With DFT (r2SCAN), we obtain for an N vacancy with added H and F near the interface of Al2O3 on GaN(0001) (1.5 Å into the GaN from interface 1, the Ga face, (0001), of GaN against Al2O3) (remark: one site in one model; a metastable level in HSE06; the same calculation in HSE06 missed its lab check) a (0/-1) charge transition level above the VBM of GaN of 1.51 eV.
With DFT (r2SCAN), we obtain for Si on Ga's site with added H near the interface of Si3N4 on the polar faces of GaN (interface 1 (Si3N4 on Ga-polar GaN(0001)), 0.8 Å into the GaN) (remark: one site in one model; its depth differs with its charge; the same calculation in HSE06 missed its lab check) a (+2/0) charge transition level above the VBM of GaN of 2.10 eV.
With hybrid DFT (HSE06), we obtain for an N vacancy near the interface of SiO2 on GaN(1-100) (6.2 Å into the GaN from interface 1, at a site bonded to 4 Ga) (remark: one site in one model; this method missed its lab check) a (+3/+1) charge transition level above the VBM of GaN of 0.44 eV, a conduction band minimum of GaN minus the (+3/+1) charge transition level of 2.77 eV, an ε(+3/+1) − E_VBM, a-SiO2 of 1.33 eV, a separation between the amorphous SiO2 conduction-band edge and the +3/+1 trap level, EC − Et of 6.14 eV, a (+1/0) charge transition level above the VBM of GaN of 2.93 eV and a conduction band minimum of GaN minus the (+1/0) charge transition level of 0.28 eV.
Calculations on an H interstitial defect near the HfO2–GaN(0001) interface (1.1 Å into the amorphous HfO2 from interface 1, the Ga face, (0001), of GaN against HfO2, bonded to 1 O at charge +1, bonded to 1 Ga + 1 Hf at charge -1) with DFT (r2SCAN) (remark: one site in one model; one charge is only metastable; the glass itself may hold the carrier; its depth differs with its charge; the same calculation in HSE06 missed its lab check) yield a (+1/-1) charge transition level above the VBM of GaN of 2.86 eV.
With TASK, we obtain for near-interface V_Ga, fully strained (pseudomorphic) Al0.25Ga0.75N on GaN(0001) (4.2 Å into GaN from interface 2, N-face GaN (000-1) / Al0.25Ga0.75N, 4-fold N coordination) (remark: one site in one model; the same calculation in HSE06 missed its lab check) a (0/-1) charge transition level above the VBM of GaN of 0.88 eV, a (-1/-2) charge transition level above the VBM of GaN of 1.31 eV and a (-2/-3) charge transition level above the VBM of GaN of 1.74 eV.
Calculations on a Ga vacancy near the interface of Al2SiO5 on GaN(0001) (1.5 Å into the GaN from interface 2, the N face, (000-1), of GaN against Al2SiO5, at a site bonded to 4 N) with TASK (remark: one site in one model; the same calculation in HSE06 missed its lab check) yield a (-1/-2) charge transition level above the VBM of GaN of 1.53 eV.